Simulation summary

r2SCAN+rVV10 gives orthorhombic CdVO<sub>3</sub>Cl (Pnma, No. 62) (remark: or more) a heaviest principal electron mass of 50 m₀.